Heusler ScPd2Sn by TM → density of states within about 0.2 eV of the Fermi level 0.462 states/eV per atom, mean Fermi velocity 5.067 10⁵ m/s
CaRu2Zn2B [P4/mmm] by TPSS → density of states within about 0.2 eV of the Fermi level 0.665 states/eV per atom